First-principles data

PBEsol on HSE06 geometries gives a substitutional B impurity at the Si site adjacent to a substitutional Mg impurity at the Si site in 4H-SiC (4H, q = 0, S = 3/2, Si(k)–Si(k) sites, approx. C1 symmetry) (remark: such values missed their lab check; the ground state is unsure; not corrected for spin contamination; values under 150 MHz may be the supercell's; D's sign means little) a zero-field splitting D (spin-spin part only) of -276 MHz and a size of the zero-field splitting E (spin-spin part only) of 80 MHz.